free-standing ZrO2 slab (parent phase: polar orthorhombic Pca21, orientation: (011), cation layers: 12), polar axis c, with 1 × (F⁻ added on the positive face and O replaced by F on the negative face) per 38 Å² cell; r2SCAN+rVV10 (remark: not checked against measurements); eff. coordination no., cation layer 7 from the positive-polarization side 6.8; eff. coordination no., cation layer 8 from the positive-polarization side 6.8; eff. coordination no., cation layer 9 from the positive-polarization side 6.7; eff. coordination no., cation layer 10 from the positive-polarization side 6.7; eff. coordination no., cation layer 11 from the positive-polarization side 6.8; eff. coordination no., cation layer 12 from the positive-polarization side 5.2
bare α-Al2O3(0001), Al atom (bonded to O and 2 C, and to 3 O of the surface) of intact adsorbed AlMe2(OiPr), coverage 0.73 per nm²; PBEsol ΔSCF on r2SCAN+rVV10 geometries (remark: not checked against measurements; at best metastable, as a reacted form is lower); Al 2p3/2 XPS chemical shift with respect to Al bound to O and 2 C in gas-phase dimethylaluminium isopropoxide 0.30 eV
host O atom near the interface of a-Al2O3 on a-InGaZnO4, 3.9 Å into the amorphous InGaZnO4 from interface 2, total charge +1, reaction: O-H → H on another O, sought towards the channel's middle; r2SCAN + transition-state theory with a kT/h prefactor (remark: one path at one site in one model; may include a change elsewhere in the stack; the products have a lower arrangement; not checked against measurements); log10(k_reverse [s⁻¹]) at 125 °C, incl. ZPE 4.8; log10(k_reverse [s⁻¹]) at 400 °C, incl. ZPE 8.4
TaCl5 on an otherwise clean Ru(0001) surface, coverage 0.99 per nm², intact; r2SCAN+rVV10; net Bader charge of the adsorbate -0.68 e; change in work function on adsorption (ΔΦ) 0.31 eV
SiHCl3 on a clean germanium (100) surface, p(2×2) reconstruction with asymmetric (buckled) dimers, coverage 0.78 per nm², reacted: split into SiHCl2 (on Ge) and Cl (on Ge), 1 Si-Cl bond opened; ωB97M-V//r2SCAN+rVV10 (remark: the same calculation in r2SCAN+rVV10 missed its lab check; other products may be lower); reactive adsorption energy from the gas (negative if exothermic) -1.80 eV
Ta(NtBu)(NEt2)3 adsorbed on bare anatase TiO2(101), coverage 0.52 per nm², intact; r2SCAN+rVV10; d_min(Ta_ads-O_surf) 2.43 Å; d_min(N_ads-Ti_surf) 2.15 Å; maximum change in Ta–N bond length upon adsorption 0.240 Å; maximum change in C–N bond length upon adsorption 0.041 Å; maximum change in C–H bond length upon adsorption 0.019 Å
In-Ga-Zn oxide (amorphous, 2:2:1 metal atomic ratio), O atom (bonded to 1 In, 2 Ga and 1 Zn at 1.87 to 2.24 Å), defect-free, quenched sample 3; LAK on r2SCAN geometries (remark: such values missed their lab check; a learned potential made the glass); ¹⁷O quadrupolar coupling constant C_Q 3.28 MHz
MoP (P-6m2), free-standing 1.2 nm diameter [10-10] nanowire, 44 atoms per repeat, as Mo22P22; PBEsol on rescaled r2SCAN geometries (remark: not checked against measurements); energy ΔE above the bulk crystalline phase (T = 0 K) 0.809 eV atom⁻¹; excess energy normalized by the nominal surface area at 0 K 2.74 J/m2